First-principles data

With rev-vdW-DF2, we obtain for Ta4PI (P4mm, tetragonal) a cell volume per atom of 19.7 Å3/atom. Calculations on HfTi3Si3Ge (Pm) (-1.6% biaxial strain in the (010) plane) with DFT (PBEsol) yield a cell volume per atom of 15.1 Å3/atom. With DFT (PBEsol), we obtain for CuPt-ordered InAs0.5Sb0.5 a cell volume per atom of 31.3 Å3/atom. With SevenNet-0 (machine-learned potential), we obtain for Ba2LaTaO6 (Amm2) a cell volume per atom of 18.2 Å3/atom. Calculations on CdSnCuO3 (P4mm, tetragonal) with PBE+D3(BJ) yield a cell volume per atom of 13.7 Å3/atom. Calculations on ordered Ga0.5In0.5Sb (C2/m, monoclinic) with r2SCAN meta-GGA yield a cell volume per atom of 25.4 Å3/atom. With DFT (PBEsol), we obtain for KLaRu2O6 (I-42m, tetragonal) ((001)-plane biaxial strain: -0.75%) a cell volume per atom of 11.8 Å3/atom. Calculations on TiNiSi4 (Amm2, orthorhombic) (at 2.5 gigapascals) with r2SCAN meta-GGA yield a cell volume per atom of 13.0 Å3/atom.